First-principles data

Cs2NiCl5 [I4mm], (100) surface, 7.2 Å film; HISS; ionization energy: 7.92 eV
half-Heusler HfRhAs [F-43m], (110) surface, 12.7 Å film; HSE; ionization energy: 3.98 eV
Ca6S5 [C2/m], (010) facet, 17.9 Å film; SOGGA; ionization energy: 2.87 eV
Ga2Te5 [Cmc2_1], two-dimensional structure, 2 layers; HSE06+D3 (remark: doubtful); ionization energy: 5.15 eV
ordered InP0.8Sb0.2 [Imm2], (100) facet, 8.5 Å film; GGA-PBEsol; ionization energy: 5.08 eV
C3NH5Br, sheet; HSE; ionization energy: 7.53 eV
BiTeCl [P6_3mc], two-dimensional structure, 1 layer; GGA-PBEsol (remark: doubtful); ionization energy: 5.93 eV
CaMg2PBi [P3m1], (11-20) facet, 6.7 Å film; r²SCAN; ionization energy: 4.50 eV
ordered Ge0.5Si0.5O2 [Pc], (010) facet, 7.1 Å film; r²SCAN; ionization energy: 8.25 eV
Mg3N2 [P6_3/mmc], (10-10) facet, 9.0 Å film; HSE; ionization energy: 3.89 eV
CsCaMnCl6 [C2], (100) surface, 6.9 Å film; GGA-PBEsol; ionization energy: 6.74 eV
CuInS2, slab cut parallel to the (010) plane, about 8 Å thick (on the ordered crystal's own axes), with O for the outermost S; MGGAC; ionization energy: 4.84 eV